First-principles data

Er2Mo3O10(SeO3)2·H2O (P2_1/m, monoclinic) was studied in r²SCAN, where its shear modulus equals 40.7 GPa, its Young's modulus (Y) equals 104 GPa, its negative ratio of transverse to axial strain equals 0.28, its mass per unit volume equals 5.23 g/cm^3, its B equals 78.0 GPa and its universal anisotropy factor AU equals 0.60. Within r2SCAN+U, F6NbTi (I4/mmm, tetragonal) is found to have a shear modulus of 32.8 GPa, a Young's modulus (Y) of 88.3 GPa, a negative ratio of transverse to axial strain of 0.34, a mass per unit volume of 3.19 g/cm^3, a B of 94.1 GPa and a universal anisotropy factor AU of 18. Within r²SCAN, sodium zinc antimonide (NaZnSb) (P4/nmm, tetragonal) is found to have a shear modulus of 15.1 GPa, a Young's modulus (Y) of 39.5 GPa, a negative ratio of transverse to axial strain of 0.31, a mass per unit volume of 4.80 g/cm^3, a B of 34.2 GPa and a universal anisotropy factor AU of 1.4. Within r²SCAN, Ga3Al8 (C2/m) is found to have a shear modulus of 27.1 GPa, a Young's modulus (Y) of 73.2 GPa, a negative ratio of transverse to axial strain of 0.35, a mass per unit volume of 3.96 g/cm^3, a B of 82.2 GPa and a universal anisotropy factor AU of 0.11.